Computed values

Crystal  Space group  System  Method  Remark  Result
Y5ZrN6  C2/m  (010) surface, 10.2 Å film  DFT-PBEsol  -  density of states N(E) averaged over approximately E_F ± 0.2 eV 0.257 states/eV per atom
La6IrCo  R-3  (10-10) surface, 5.9 Å film  DFT-HSE06  -  density of states N(E) averaged over approximately E_F ± 0.2 eV 0.829 states/eV per atom
Co2SrPAs  I4mm  (100) facet, 7.6 Å thick film  DFT-r2SCAN  -  density of states N(E) averaged over approximately E_F ± 0.2 eV 0.459 states/eV per atom; maximum atom-resolved spin moment 0.809 μB
Rh5Ru4  I4/mmm  (100) facet, 8.0 Å thick film  vdW-DF3-opt1  -  density of states N(E) averaged over approximately E_F ± 0.2 eV 1.299 states/eV per atom
double perovskite MoYBa2O6  -  -  DFT (LDA)  -  density of states N(E) averaged over approximately E_F ± 0.2 eV 0.335 states/eV per atom
AgSn2Sb  R-3m  (11-20) surface, 6.3 Å film  DFT-r2SCAN  doubtful  density of states N(E) averaged over approximately E_F ± 0.2 eV 0.502 states/eV per atom
Ni4Pt  I4/m  (110) facet, 4.0 Å thick film  PBEsol+SOC  -  density of states N(E) averaged over approximately E_F ± 0.2 eV 2.008 states/eV per atom; maximum atom-resolved spin moment 0.775 μB; maximum magnitude of the site-projected orbital moment 0.059 μB
Mo4V  R-3m  (0001) facet, 8.9 Å thick film  DFT-HSE06  -  density of states N(E) averaged over approximately E_F ± 0.2 eV 0.691 states/eV per atom
InPd2Y2  P4/mbm  (100) facet, 15.3 Å thick film  DFT (LDA)  doubtful  density of states N(E) averaged over approximately E_F ± 0.2 eV 0.628 states/eV per atom
ScBa2O4  I4/mmm  -  DFT-HSE06  -  density of states N(E) averaged over approximately E_F ± 0.2 eV 0.733 states/eV per atom
Sc3SiSe2  Immm  -  MS-PBEl  -  density of states N(E) averaged over approximately E_F ± 0.2 eV 0.310 states/eV per atom
ScNi5Al4  P4/mmm  (110) surface, 6.1 Å film  DFT-r2SCAN  -  density of states N(E) averaged over approximately E_F ± 0.2 eV 0.553 states/eV per atom
Ni3Ba  R-3m  (11-20) facet, 4.1 Å thick film  r2SCAN+rVV10  -  density of states N(E) averaged over approximately E_F ± 0.2 eV 0.949 states/eV per atom; electron spin polarization in an energy window around E_F -50.23 %; maximum atom-resolved spin moment 0.829 μB
Zr2Mo3Ge4  P21/c  (100) surface, 12.8 Å film  vdW-DF2  -  density of states N(E) averaged over approximately E_F ± 0.2 eV 0.740 states/eV per atom
RhGeO4  Cmmm  (010) facet, 12.6 Å thick film  DFT-r2SCAN  -  density of states N(E) averaged over approximately E_F ± 0.2 eV 0.490 states/eV per atom
CrMoW  -  (100)-oriented slab, around 9 Å in thickness, indices relative to the ordered structure's axes, outermost Cr exchanged for Mn  DFT-r2SCAN  -  density of states N(E) averaged over approximately E_F ± 0.2 eV 0.719 states/eV per atom; electron spin polarization in an energy window around E_F -17.01 %; maximum atom-resolved spin moment 3.368 μB